Simulation summary

CuAl2 (space group #140), interstitial C paired with interstitial H, theta-phase structure, 96 sites per supercell, 1.13 Å from each other, 2 bridging host atoms, aluminum coordination 4-fold at C and 2-fold at H by PBEsol on rescaled r2SCAN geometries (remark: not checked against measurements) → E_bind (> 0 attractive, < 0 repulsive) -0.532 eV
single Mg atom on freestanding pristine hexagonal bilayer SiO2 by rev-vdW-DF2 on r2SCAN+rVV10 geometries (remark: the same calculation in r2SCAN+rVV10 missed its lab check) → Eb at the lowest-energy site, relative to the free atom (positive = bound) 0.12 eV, transition-state energy relative to the isolated atom, for passage through the sheet 1.20 eV
single Sn atom on unsupported monolayer hexagonal BN with a six-atom ring hole passivated by 6 H, one per rim atom by RPBE on r2SCAN+rVV10 geometries (remark: the same calculation in r2SCAN+rVV10 missed its lab check) → Eb at the lowest-energy site, relative to the free atom (positive = bound) 0.18 eV, transition-state energy relative to the isolated atom, for passage through the sheet 0.81 eV, lowest-energy-site energy with respect to an adatom on the pristine monolayer -0.14 eV, energy at the through-sheet saddle point with respect to an adatom on the defect-free sheet 0.86 eV
one Rh atom on free-standing graphene with a six-atom hole (one ring) by HSE06+rVV10 on r2SCAN+rVV10 geometries (remark: the same calculation in r2SCAN+rVV10 missed its lab check) → Eb at the lowest-energy site, relative to the free atom (positive = bound) 6.98 eV, lowest-energy-site energy with respect to an adatom on the pristine monolayer -5.71 eV
Nb single atom + V_S(top) in free-standing 1T-PtS2 monolayer by RPBE on r2SCAN+rVV10 geometries (remark: the same calculation in r2SCAN+rVV10 missed its lab check; a lower state that displaces an atom of the sheet isn't counted) → Eb at the lowest-energy site, relative to the free atom (positive = bound) 6.02 eV
In single atom + V_S(top) in free-standing 1T-ZrS2 monolayer by rev-vdW-DF2 on r2SCAN+rVV10 geometries (remark: the same calculation in r2SCAN+rVV10 missed its lab check; a site away from the opening is lower) → Eb at the lowest-energy site, relative to the free atom (positive = bound) 2.28 eV, lowest-energy-site energy with respect to an adatom on the pristine monolayer 0.21 eV
Ru single atom on pristine 1H-phase MoS2 monolayer, free-standing by RPBE on r2SCAN+rVV10 geometries (remark: the same calculation in r2SCAN+rVV10 missed its lab check) → Eb at the lowest-energy site, relative to the free atom (positive = bound) 2.26 eV, transition-state energy relative to the isolated atom, for passage through the sheet 1.28 eV
one aluminum atom on an unsupported 1H-phase NbS2 monolayer with one sulfur vacancy on the upper side by rev-vdW-DF2 (remark: the same calculation in r2SCAN+rVV10 missed its lab check) → Eb at the lowest-energy site, relative to the free atom (positive = bound) 3.54 eV, transition-state energy relative to the isolated atom, for passage through the sheet -1.19 eV, formation energy at the most stable site, referenced to bulk Al -0.20 eV, energy relative to bulk Al at the transition state for passing through 2.15 eV, lowest-energy-site energy with respect to an adatom on the pristine monolayer 0.28 eV, energy at the through-sheet saddle point with respect to an adatom on the defect-free sheet 2.63 eV